Computed values

Formula & Space group & Case & Theory & Result \\
\hline
MgGa2SnN4 & Pmn21, #31 & - & r2SCAN meta-GGA & ΔHf -0.55 eV per atom \\
BaDyCuTe3 & Cmcm, #63 & - & r2SCAN+rVV10, at 300 K with vibrations & V(300 K) from r2SCAN with phonon contributions 31.16 A^3/atom \\
Zn5TeSe4 & I-4m2 & - & r2SCANh & net spin moment 0.00 μB per atom \\
LiZn3Ga & P21/m & - & r2SCAN meta-GGA & atomic volume 14.7 A^3/atom \\
LuTiB4 & P6/mmm, #191 & - & Eliashberg theory (on r2SCAN's linear response, with PBEsol's spin-orbit correction) & Sommerfeld coefficient γ (r2SCAN, SOC-corrected where applicable) 4.03 mJ/(mol K²); anisotropic Migdal–Eliashberg critical temperature Tc (r²SCAN, SOC-corrected where applicable) 0.0 K; EPC constant λ (r2SCAN, SOC-corrected where applicable) 0.26; isotropic Eliashberg Tc (r2SCAN, SOC-corrected where applicable) 0.0 K; electron–phonon coupling constant times mean square phonon energy 845 meV²; Allen-Dynes logarithmic average frequency ωln (r2SCAN, any SOC correction included) 44.2 meV \\
Sr5Nb4O15 & P-3c1, #165 & - & Boltzmann equation in the hybrid HSE06 & wave-like tunneling fraction of κL at 300 K from the Boltzmann transport equation with HSE06 39.36 %; average phonon linewidth as a percentage of frequency at 300 K from a BTE calculation at the HSE06 level 3.81 % \\
Pd8Te & I4/mmm, #139 & - & r2SCAN+rVV10 & ρ_calc 11.77 g cm⁻³; energy relative to competing phases 8 meV atom⁻¹; cohesive energy (E_coh) 4.37 eV per atom; DOS at the Fermi level 0.99 per eV per atom \\
BiInS3 & Pnma, #62 & (001) surface plane & r2SCAN+rVV10 & surface energy per unit area 0.27 J m-2 \\